Simulation summary

Pt4Se5S3, 2D slab
functional: HSE06@PBE
calculated band gap Eg: 2.06 eV

NbTaN2 [#51], point defect Pb_Nb, 1-in-8 replacement
functional: PBE
DOS within ~0.4 eV of EF: 0.218 states/eV per atom